| formula | space group | case | method | result | expt. |
|---|---|---|---|---|---|
| BaSiN$_2$ | Cmce | (010) slab | the study of adsorption in HSE06 (starting from r2SCAN's structures) | E$_{ads}$(O) from HSE06 1.30 eV; E$_{ads}$(S) from HSE06 -0.60 eV; difference in adsorption energies (O minus S) at the HSE06 level 1.90 eV | - |
| P4O8 | C2/c | (201) surface | r2SCAN+rVV10 | surface energy per unit area 0.26 J m⁻² | - |
| cotunnite HfO2 | Pnma | - | evGW0 | theoretical VBM–CBM gap 5.54 eV | HfO2 (amorphous): band gap 5.7 eV (electron energy loss spectroscopy) |
| Ba$_2$Si$_5$N$_8$ | Pmn2$_1$ | - | r²SCAN | theoretical VBM–CBM gap 3.33 eV | optical gap 4.0 eV (reflection spectrum) |
| Cu$_2$ZrSe$_3$ | C2/m | (20-1) slab | the study of adsorption in HSE06 (starting from r2SCAN's structures) | E$_{ads}$(O) from HSE06 1.54 eV; E$_{ads}$(S) from HSE06 0.74 eV; difference in adsorption energies (O minus S) at the HSE06 level 0.80 eV | - |
| Mg2Ni3P | R-3m | (01-12) surface, no spin | r2SCAN+rVV10 | surface energy per unit area 1.72 J m⁻² | - |
| CuInGeS$_4$ | I-4 | (110) slab | r²SCAN | surface energy per unit area 0.56 J m⁻² | - |
| BaSiTeO$_6$ | P312 | - | HSE | theoretical direct band gap 5.62 eV | - |
| LiAgGa2Te4 | I-4 | - | HSE | volume per atom 30.4 A^3/atom | - |
| Ca$_2$YNbO$_6$ | P2$_1$/c | (11-3) slab | r²SCAN | surface energy per unit area 1.22 J m⁻² | - |
| Gd$_3$Sb$_5$O$_{12}$ | I-43m | - | r²SCAN | E$_{form}$ -2.37 eV atom⁻¹ | - |
| MgV$_4$O$_{10}$ | P2$_1$/m | - | r²SCAN | largest site-resolved magnetic moment 0.49 μB; saturation magnetization 0.00 T; magnetic energy difference ΔE = E$_{other}$ − E$_{FM}$ (lowest-energy other order) -14 meV per magnetic atom | - |
| cubic InAs | F-43m | - | r2SCANh | magnetization M 0.00 μB per atom | - |
| Bi$_2$SiO$_5$ | Cmc2$_1$ | (310) slab | band alignment in G0W0 (on r2SCAN's bands) | ionization energy (G0W0) 7.87 eV; G0W0 electron affinity of the most stable surface 3.35 eV | - |
| CuBe$_2$GaSe$_4$ | I-42m | (102) slab | r2SCAN+rVV10 | ionisation energy 5.25 eV | - |
| Zr$_5$C$_3$N$_2$ | R-3m | (0001) slab | r²SCAN | meta-GGA (r2SCAN) adsorption energy for *H -1.27 eV | - |